First-principles data

formula	functional	remark	result
BiScO3/K0.5Na0.5SbO3 on KTaO3(001)	a dielectric-dependent hybrid + spin-orbit coupling	this method failed a lab check: barrier for electrons	CBM of the second layer relative to the first layer -2.64 eV
In0.25Ga0.75As0.1875Sb0.8125/In0.3125Al0.6875As on In0.625Al0.375As(001)	HSE06 + spin-orbit coupling	-	CBM of the second layer relative to the first layer 0.202 eV; VBM of the first layer relative to the second layer 1.01 eV; calculated bandgap of the first layer 0.405 eV; calculated bandgap of the second layer 1.62 eV
junction between ZnSe and MgS, (110) orientation, at the in-plane lattice constant of GaAs	HSE06 + spin-orbit coupling	-	CBM of the second layer relative to the first layer 0.597 eV; VBM of the first layer relative to the second layer 1.62 eV; calculated bandgap of the first layer 2.32 eV; calculated bandgap of the second layer 4.53 eV
junction between MgSe and InAlP (In fraction 0.75), (110) orientation, at the in-plane lattice constant of In₀.₃₁₂₅Ga₀.₆₈₇₅As	HSE06 + spin-orbit coupling	this method failed a lab check: barrier for electrons	CBM of the second layer relative to the first layer -0.367 eV
In0.3125Ga0.6875As0.1875Sb0.8125/In0.3125Al0.6875As0.3125Sb0.6875 on GaSb(001)	HSE06 + spin-orbit coupling	-	CBM of the second layer relative to the first layer 0.665 eV; VBM of the first layer relative to the second layer 0.381 eV; calculated bandgap of the first layer 0.292 eV; calculated bandgap of the second layer 1.34 eV
InAs0.8125Sb0.1875/AlSb on InAs(001)	HSE06 + spin-orbit coupling	-	CBM of the second layer relative to the first layer 1.30 eV; VBM of the first layer relative to the second layer 0.00526 eV; calculated bandgap of the first layer 0.112 eV; calculated bandgap of the second layer 1.42 eV
junction between InGaAs (In fraction 0.875) and In₀.₇₅Al₀.₂₅As₀.₅P₀.₅, (001) orientation, at the in-plane lattice constant of InAs	HSE06 + spin-orbit coupling	-	CBM of the second layer relative to the first layer 0.546 eV; VBM of the first layer relative to the second layer 0.195 eV; calculated bandgap of the first layer 0.256 eV; calculated bandgap of the second layer 0.997 eV
junction between CdSe and Zn₀.₃₁₂₅Mg₀.₆₈₇₅Se₀.₁₈₇₅Te₀.₈₁₂₅, (001) orientation, at the in-plane lattice constant of ZnTe	HSE06 + spin-orbit coupling	-	CBM of the second layer relative to the first layer 1.37 eV; VBM of the first layer relative to the second layer -0.266 eV; calculated bandgap of the first layer 1.38 eV; calculated bandgap of the second layer 2.48 eV